Computed values

With DFT-r2SCAN, we obtain for Li<sub>5</sub>GeP<sub>3</sub> (Imm2) an E<sub>form</sub> of -0.65 eV atom⁻¹. With r2SCAN+rVV10 with the gap of HSE06, with independent particles, we obtain for Li<sub>3</sub>TaSb<sub>8</sub>O<sub>16</sub> (C222) an imaginary refractive index k of the film at 193 nm of 1.30 and a film refractive index at 193 nm of 2.16. Calculations on Mg3BiSb5 (I212121) (temperature: 900, bands: hse06, carriers: electrons, doping: 19) with r2SCAN's bands fitted to HSE06's (with spin-orbit coupling) yield a HSE06+SOC band gap of the bands used of 1.09 eV. Calculations on Ag3GeF7 (Cm) with a thermal average over PBEsol's bands (fitted to HSE06's, with spin-orbit coupling) yield a HSE06 hole conductivity mass m*<sub>cond</sub> of 5.185 mₑ. Calculations on LuB4 (P4/mbm) with DFT-r2SCAN yield a V/N of 9.8 A^3/atom. With DFT-HSE06, we obtain for Hf<sub>2</sub>Ti<sub>3</sub>GeO<sub>12</sub> (Cmm2) a calculated smallest valence-to-conduction band separation at the same k-point of 3.77 eV. Calculations on Rb<sub>14</sub>Cu<sub>30</sub>Au<sub>15</sub> (P4/mmm) with DFT-r2SCAN yield an E<sub>form</sub> of -0.10 eV atom⁻¹. Calculations on CuVF<sub>5</sub> (C2/c) with harmonic phonons (r2SCAN, with PBEsol+U's Born charges) yield a r2SCAN frequency of the lowest optical mode at Γ (negative values denote imaginary frequencies) of 52 cm⁻¹, an ω<sub>max</sub>(Γ) (r2SCAN, no LO-TO splitting) of 576 cm⁻¹, a lowest cell-doubling phonon frequency (r2SCAN, negative if imaginary) of 29 cm⁻¹, a r²SCAN minimum phonon frequency (negative if imaginary, otherwise set to 0) of 0 cm⁻¹, a highest r2SCAN phonon frequency of 624 cm⁻¹ and a phonon DOS centroid (r2SCAN) of 289 cm⁻¹. Calculations on CsBa<sub>5</sub>Ta<sub>4</sub>Nb<sub>2</sub>O<sub>18</sub> (Pmmm) (wavelength: 633, thickness: 10) with PBEsol, from the optical spectrum yield an ω<sub>p</sub>,intra of 4.12 eV. Calculations on silver chromium thiophosphate (P-31c) with DFT-r2SCAN yield a crystal density of 3.21 g/cc, an energy relative to competing phases of 14 meV/atom and a cohesive energy of 3.57 eV atom⁻¹. Calculations on AgMg<sub>2</sub>GaS<sub>4</sub> (I-42m) with DFT-r2SCAN yield a shear modulus G of 21 GPa and an E-modulus of 57 GPa. With DFT-r2SCAN, we obtain for HoNa2F5 (C222, No. 21) (remark: 4f levels left out) a calculated smallest valence-to-conduction band separation at the same k-point of 6.32 eV. With Boltzmann equation in r2SCAN+U, we obtain for SnFeO3F (Amm2, No. 38) (temperature: 300, grain: 20) (remark: without scattering by spins) a r2SCAN+U BTE lattice thermal conductivity κ<sub>lat</sub> at 300 K, averaged over x, y and z of 11.61 W m⁻¹ K⁻¹, a lattice thermal conductivity along the least conductive direction at 300 K (BTE, r2SCAN+U) of 7.65 W m⁻¹ K⁻¹, a lattice thermal conductivity anisotropy κ<sub>max</sub>/κ<sub>min</sub> at 300 K (r2SCAN+U, BTE) of 2.00 and a κ<sub>l</sub>,avg at T = 300 K and grain size d = 20 nm from r²SCAN+U of 5.5 W m⁻¹ K⁻¹. Calculations on PtHfO<sub>4</sub> (Cmmm) with DFT-HSE06 yield a calculated smallest valence-to-conduction band separation at the same k-point of 2.22 eV and a calculated band gap in the presence of spin-orbit coupling of 2.29 eV. With DFT-r2SCAN, we obtain for LuPd2Au2 (Cmmm) a V/N of 17.3 A^3/atom. Calculations on Sb2SiO5 (Cmc21) with DFT-r2SCAN yield a crystal density of 5.35 g/cc, an energy relative to competing phases of 60 meV/atom and a cohesive energy of 4.95 eV atom⁻¹.